Calculated properties

ωB97X-D3(BJ) predicts that the metathesis reaction MoHCl4 + BH3 → MoH2Cl3 + BH2Cl in the gas phase has a newly formed Mo–H bond distance in product 1 of 1.64 Å, a Mayer bond order between the newly bonded Mo and H atoms in the first product of 0.83 and a Hirshfeld atomic charge of molybdenum in product 1 of 0.56 e.

ωB97X-D3(BJ) gives the gas-phase ligand exchange MoHCp(CO)3 + SiH3N(CH3)2 → Mo(N(CH3)2)Cp(CO)3 + SiH4 a length of the first reactant's molybdenum–hydrogen bond undergoing reaction of 1.70 Å, a Mo–H Mayer bond order in the first reactant (reacting bond) of 0.72, a Hirshfeld charge of Mo in the first reactant of 0.30 e, a length of the reacting Si–N bond in the second reactant of 1.72 Å, a Mayer bond order (MBO) of the reactive Si–N bond in the second reactant of 1.11 and a charge on the silicon centre in the second reactant by Hirshfeld partitioning of 0.34 e.

ωB97X-D3(BJ) predicts that the gas-phase protolysis MoH2(EtCp)2 + N2H4 → MoH(NH2NH)(EtCp)2 + H2 has a length of the first reactant's molybdenum–hydrogen bond undergoing reaction of 1.67 Å, a Mo–H Mayer bond order in the first reactant (reacting bond) of 0.84, a Hirshfeld charge of Mo in the first reactant of 0.35 e, a length of the reacting H–N bond in the second reactant of 1.02 Å and a Mayer bond order (MBO) of the reactive H–N bond in the second reactant of 0.99.